Simulation summary

formula; symmetry; theory; remark; mixing energy relative to Ti₄MnRh₃ and Ti₄MnCo₃ in the P4/mmm structure [meV/atom]
Co5 Mn2 Rh1 Ti8; I4/mmm; r2SCAN meta-GGA; doubtful: it includes the strain energy of another functional's geometry; -52.14